Formula  Space group  Case  Functional  Remark  Surface energy γ [J m-2]
Ba2Pb  P63/mmc  (0001) surface  DFT (r2SCAN)  -  0.51
MgAuGa  P-62m  (20-21) surface  r2SCAN+rVV10  -  1.16
orthorhombic W9N(100) slab  Amm2  -  DFT (r2SCAN)  -  1.83
rhombohedral GaBiO3(0001) slab  R3c  -  DFT (r2SCAN)  -  1.04
Gd2Fe3Ni7  P2/m  (101) surface  DFT (r2SCAN)  -  1.96
GaAlF4  Cc  (100) surface  DFT (r2SCAN)  -  0.47
LiScMo3O8  P63mc  (0001) surface  r2SCAN+U  may be polar  1.66
cubic calcium perrhenate(100) slab  P2_13  -  DFT (r2SCAN)  perhaps lowered by a distortion  0.26
Sc2PS  P4/mmm  (110) surface  DFT (r2SCAN)  -  0.72
Hf5Te4  I4/m  (110) surface  DFT (r2SCAN)  -  0.53
trigonal V2Ga2PtTe7(0001) slab  P3m1  -  r2SCAN+D4  -  0.13
ganomalite-type Pb3Ca2Si3O11(11-21) slab  -  -  DFT (r2SCAN)  perhaps lowered by a distortion  0.86
Ta4PtP  P4/mcc  (100) surface  DFT (r2SCAN)  -  2.45
orthorhombic GaZn3Pt4(111) slab  Pmmm  -  r2SCAN+rVV10  -  1.68
tetragonal TcMo2(103) slab  P4_2/mmc  -  r2SCAN+rVV10  -  3.58
monoclinic AlMnCaF7(011) slab  P2/m  -  r2SCAN+U  -  0.47